DFT results

Formula	Functional	Remark	log10 of the forward rate constant in s⁻¹ at 200 °C	log10 of the forward rate constant in s⁻¹ at 300 °C	log10 of the forward rate constant in s⁻¹ at 400 °C	log10(k_rev/s⁻¹) at 300 °C, per site at unit coverages
loss of one H atom from adsorbed Ru(C2H5)Cl3 to the Ru(0001) surface, leaving Ru(C2H4)Cl3* and H*	harmonic transition-state theory on optB88-vdW//rev-vdW-DF2	the same calculation in rev-vdW-DF2 missed its lab check on barriers	7.1	8.1	8.8	4.3
the reaction Ta(N(CH3)2)* → Ta(CH3NCH2)* + H* on Al-terminated Al3Ta(110)	harmonic transition-state theory on RPBE//rev-vdW-DF2	the barrier may be too low, as DFT didn't follow the whole path	3.5	4.9	5.9	11.4